DFT results

compound & space group & system & functional & remark & result & experimental value \\
\hline
KInO2 & R-3m & on the lattice of KLuO2 & r2SCAN meta-GGA & - & ε(0) 11 & - \\
GaAl$_6$Sb$_4$As$_3$ & R3m, rhombohedral & - & GGA-PBEsol & - & harmonic mean of the directional hole effective masses 0.177 m_0 & - \\
Mn$_2$AgAl$_3$ & P4/mmm, tetragonal & - & DFT-LDA & - & DOS within ~0.4 eV of E$_F$ 0.579 states/eV per atom; degree of spin polarisation around E$_F$ -36.10 %; largest single-site spin moment (m$_{max}$) 1.939 μB & - \\
Sc$_3$Zn$_2$Ga & P$\bar{3}$m1, trigonal & - & DFT-LDA & doubtful: it includes the strain energy of another functional's geometry & formation energy from the elements -0.5 eV atom⁻¹ & - \\
indium antimony telluride (In$_3$SbTe$_2$) & Immm, orthorhombic & - & rev-vdW-DF2 & without LO-TO splitting & maximum zone-center phonon frequency (no LO-TO splitting) 120 1/cm & - \\
La$_2$PtAl$_3$ & R$\bar{3}$m, rhombohedral & - & r2SCAN+SOC & - & DOS within ~0.2 eV of E$_F$ 0.502 states/eV per atom & - \\
La$_3$Au$_3$BiSbPH$_3$ & R3, rhombohedral & - & SevenNet-0+D3(BJ) (machine-learned potential) & - & formation energy from the elements -0.7 eV atom⁻¹ & - \\
Sn$_5$Ge$_4$Pb$_3$ & Cm, monoclinic & - & DFT-LDA & - & DOS within ~0.4 eV of E$_F$ 0.150 states/eV per atom & - \\
MnIrGa & I4mm, tetragonal & in the MnCoGa lattice & OFR2 & - & net spin moment 1.0 μ_B/atom & - \\
ordered Ba$_{0.75}$Sr$_{0.25}$GaSi & P$\bar{6}$m2, hexagonal & uniaxial ε_[0001] = -2.25%, ε$_⊥$ = 0 & GGA-PBEsol & - & DOS within ~0.4 eV of E$_F$ 0.460 states/eV per atom; E$_{strained}$ − E$_{unstrained}$ 3.451 meV/atom; uniaxial stress σ (positive in tension) -2.001 GPa & - \\
Sc$_3$Ir$_3$Rh$_3$AlGa$_2$ & Imm2, orthorhombic & - & HSE06 hybrid DFT & - & DOS within ~0.4 eV of E$_F$ 0.131 states/eV per atom; excess enthalpy over a mechanical mixture of F$\bar{4}$3m ScIrRhGa and F$\bar{4}$3m ScIrRhAl -0.964 meV/atom & - \\
Nb$_2$Ru & P$\bar{3}$m1, trigonal & external pressure of 8 GPa & r2SCAN meta-GGA & - & DOS within ~0.2 eV of E$_F$ 0.430 states/eV per atom & - \\
gallium monoarsenide (GaAs) & P4$_2$/mnm, tetragonal & +2.4% biaxial strain parallel to (001) & GW (G₀W₀@HSE06) & - & theoretical band gap 1.2 eV & unstrained GaAs (zincblende, F-43m): band gap 1.4 eV \\
ZnAu$_3$ & Pm$\bar{3}$m, cubic & - & PET-OMAD-S (machine-learned potential) & - & lowest optical phonon frequency at Γ (imaginary shown as negative) 68.87 1/cm & - \\
ordered Mg$_{0.25}$Cd$_{0.25}$Zn$_{0.5}$S & Cm, monoclinic & +2.4% biaxial strain parallel to (001) & GGA-PBEsol & without LO-TO splitting & maximum zone-center phonon frequency (no LO-TO splitting) 340 1/cm & - \\
Mg$_3$CaO$_4$ & Pmmm, orthorhombic & - & r2SCAN meta-GGA & - & theoretical band gap 4.9 eV & - \\
SrGe$_4$Se$_2$S$_3$ & Immm, orthorhombic & - & HISS & - & theoretical E$_g$ (direct) 1.249 eV & - \\
InAl$_5$Sb$_6$ & C222, orthorhombic & - & r2SCAN meta-GGA & without LO-TO splitting & maximum zone-center phonon frequency (no LO-TO splitting) 334 1/cm & - \\
ordered TiSnTe$_{1.5}$S$_{0.5}$Se$_2$ & P1, triclinic & - & r2SCANh & doubtful: it includes the strain energy of another functional's geometry & excess enthalpy over a mechanical mixture of C2 TiSnS$_2$Se$_2$ and C2 TiSnTe$_2$Se$_2$ 3.882 meV/atom & - \\
NaGaVO$_4$ & I$\bar{4}$, tetragonal & - & GGA-PBEsol & - & net spin moment 0.1 μ_B/atom & - \\
Sc$_4$TiVNi$_6$ & C2/m, monoclinic & external pressure of 5 GPa & r2SCAN meta-GGA & - & mean atomic volume 14 Å3/atom & - \\
BaWSe$_4$ & I4$_1$/amd, tetragonal & - & GGA-PBEsol & without LO-TO splitting & maximum zone-center phonon frequency (no LO-TO splitting) 318 1/cm & - \\
TiS3 & Cmcm & -0.75% biaxial strain in the (010) plane & r2SCAN+D3(BJ) & - & lowest optical phonon frequency at Γ (imaginary shown as negative) 68.17 1/cm & - \\
CsRbHgTe & F-43m & - & GGA-PBEsol & - & extinction coefficient k at 193 nm 1.859; n$_∞$ (orientational average) 2.563; extraordinary minus ordinary refractive index 0.000 & - \\
rock-salt titanium(III) nitride & Fm$\bar{3}$m, cubic & -2.4% biaxial strain parallel to (111) & r2SCAN-L & - & theoretical band gap 0.0 eV & unstrained TiN (rock-salt (B1), Fm-3m): band gap 0 eV (a metal, no gap) \\
Hf3ZrC2N2 & P4/mmm & - & PET-OMat-S (machine-learned potential) & - & formation energy from the elements -1.5 eV atom⁻¹ & - \\
barium aluminum sulfide (BaAl$_2$S$_4$) & I422, tetragonal & - & PBEsol+SOC & without LO-TO splitting & maximum zone-center phonon frequency (no LO-TO splitting) 505 1/cm & - \\
HfZr$_2$MoN$_4$ & I4/mmm, tetragonal & - & PET-OMat-S (machine-learned potential) & - & lowest optical phonon frequency at Γ (imaginary shown as negative) -145.4 1/cm & - \\
KNa$_2$POS$_3$ & Cm, monoclinic & +4.5% equibiaxial strain in (001), other strain components zero & r2SCAN meta-GGA & - & ε(0) 9 & - \\
ordered Sn$_{0.25}$Ge$_{0.375}$Si$_{0.375}$ & Cmm2, orthorhombic & - & r2SCAN meta-GGA & without LO-TO splitting & maximum zone-center phonon frequency (no LO-TO splitting) 430 1/cm & - \\
Ta$_2$NbV$_3$Mn$_6$ & Cmmm, orthorhombic & - & r2SCAN meta-GGA & - & lattice parameter a 4.178 Å; lattice constant b 12.56 Å; c-axis lattice parameter 5.914 Å; density 10.03 g/cm3; mean nearest-neighbor separation 2.538 Å; minimum first-shell coordination distance d$_{min}$ of V 2.515 Å & - \\
SrMg$_2$PtCd & I4mm, tetragonal & in the SrMg$_2$PtIn lattice & r2SCAN meta-GGA & - & ab-plane electron-phonon resistivity at 300 K 15.03 μΩ·cm; phonon resistivity ρ$_{ph}$ parallel to c at T = 300 K 14.91 μΩ·cm; λ$_{ep}$ 0.332; conduction-electron mean free path at 300 K 10.70 nm & - \\